Computed values

a learned potential, on a structure that it relaxed and DFT didn't run on ZrTaB4 (space group P6/mmm), partner: Zn(0001) finished: work of adhesion to Zn(0001) by a learned potential, on a structure that it relaxed and DFT didn't = 3.03 J/m²